Ir3S8 (R-3, #148) by r2SCAN+rVV10 => density 7.62 g/cm³, energy above competing phases -27 meV/atom, cohesive energy 4.77 eV/atom
Sc3AsS2 (C2/m, #12) by r²SCAN => density 4.06 g/cm³, energy above competing phases 8 meV/atom, states at Fermi level 0.43 per eV per atom
Ba3Gd2O5(O2) (C2/m, #12) by r²SCAN => density 6.30 g/cm³, energy above competing phases 51 meV/atom, cohesive energy 5.80 eV/atom
Ti6VO12 (P1, #1) by r2SCAN+U => density 4.54 g/cm³, energy above competing phases 35 meV/atom
SrPrCoO4 (I4mm, #107) by r2SCAN+U => density 6.65 g/cm³, energy above competing phases -23 meV/atom
ZrSb (Cmcm, #63) by r²SCAN => density 7.43 g/cm³, energy above competing phases -47 meV/atom, cohesive energy 4.92 eV/atom, states at Fermi level 0.62 per eV per atom
ScIr3B2 (P6/mmm, #191) by r²SCAN => density 13.85 g/cm³, energy above competing phases 59 meV/atom, cohesive energy 6.96 eV/atom, states at Fermi level 0.14 per eV per atom
calcium tetraboride (Pnma, #62) by r²SCAN => density 2.81 g/cm³, energy above competing phases 79 meV/atom, cohesive energy 5.76 eV/atom